Ba2SrCa2(BO3)3Cl (space group #20) was studied in DD-RSH-CAM with spin-orbit coupling, where its calculated lowest direct band-to-band transition energy minus band gap in DD-RSH-CAM equals 0.09 eV.
LaF3 (space group #164) was studied in DD-RSH-CAM with spin-orbit coupling, where its calculated lowest direct band-to-band transition energy minus band gap in DD-RSH-CAM equals 0.04 eV.
bridgmanite (MgSiO3) (space group Pnma) was studied in DD-RSH-CAM, where its calculated lowest direct band-to-band transition energy minus band gap in DD-RSH-CAM equals 0.04 eV.
BeP2O6 (space group I-42d) was studied in DD-RSH-CAM, where its calculated lowest direct band-to-band transition energy minus band gap in DD-RSH-CAM equals 0.00 eV.
Within DD-RSH-CAM with spin-orbit coupling, BaTe2O7 (space group #13) is found to have a calculated lowest direct band-to-band transition energy minus band gap in DD-RSH-CAM of 0.05 eV.
InVO4 (space group #4) was studied in DD-RSH-CAM with spin-orbit coupling, where its calculated lowest direct band-to-band transition energy minus band gap in DD-RSH-CAM equals 0.07 eV.
hexagonal Rb2GeF6 (space group #186) was studied in DD-RSH-CAM with spin-orbit coupling, where its calculated lowest direct band-to-band transition energy minus band gap in DD-RSH-CAM equals 0.00 eV.
Within DD-RSH-CAM with spin-orbit coupling, SrCO3 (space group #176) is found to have a calculated lowest direct band-to-band transition energy minus band gap in DD-RSH-CAM of 0.12 eV.
Within DD-RSH-CAM, Al3B7O12N2 (space group #156) is found to have a calculated lowest direct band-to-band transition energy minus band gap in DD-RSH-CAM of 0.00 eV.
Within DD-RSH-CAM with spin-orbit coupling, LaMoN3 (space group #33) is found to have a calculated lowest direct band-to-band transition energy minus band gap in DD-RSH-CAM of 0.26 eV.
Within DD-RSH-CAM with spin-orbit coupling, YBeSiBO6 (space group #2) is found to have a calculated lowest direct band-to-band transition energy minus band gap in DD-RSH-CAM of 0.03 eV.
Within DD-RSH-CAM, K2NiF4-type Ca2SiO4 is found to have a calculated lowest direct band-to-band transition energy minus band gap in DD-RSH-CAM of 0.81 eV.
Within DD-RSH-CAM with spin-orbit coupling, Zn2Ti3O8 (space group P63mc) is found to have a calculated lowest direct band-to-band transition energy minus band gap in DD-RSH-CAM of 0.10 eV.
Within DD-RSH-CAM with spin-orbit coupling, NbO(PO4) (space group #115) is found to have a calculated lowest direct band-to-band transition energy minus band gap in DD-RSH-CAM of 0.34 eV.
Within DD-RSH-CAM, CF4 phase II is found to have a calculated lowest direct band-to-band transition energy minus band gap in DD-RSH-CAM of 0.05 eV.
Within DD-RSH-CAM, LiScO2 (space group #141) is found to have a calculated lowest direct band-to-band transition energy minus band gap in DD-RSH-CAM of 0.05 eV.